DFT results

formula & symmetry & method & remark & ΔH_mix relative to TiFe (Pm-3m) and TiCo (Pm-3m) [meV per atom] \\
\hline
Ti2FeCo & P4/mmm, no. 123 & GGA-PBEsol & doubtful: it includes the strain energy of another functional's geometry & 3.898 \\